Computed values

## rhombohedral InF3(0001)/cubic Si(111) heterostructure
r2SCAN+rVV10 with HSE06 band edges results
Ev(InF3) - Ev(Si): -5.42 eV
Ec(InF3) - Ec(Si): -0.0961 eV

## tetragonal InGaSb2(100) [zincblende (110)]/hexagonal BaAl2O4(0001) heterostructure
r2SCAN+rVV10 with HSE06 band edges results
Ev(InGaSb2) - Ev(BaAl2O4): 3.41 eV
Ec(InGaSb2) - Ec(BaAl2O4): -2.11 eV